| Crystal | Symmetry | Theory | Remark | Highest-frequency Γ mode without LO–TO splitting [cm^-1] |
|---|---|---|---|---|
| VNiIrPt | Pmmm | DFT-PBEsol | without LO-TO splitting | 238 |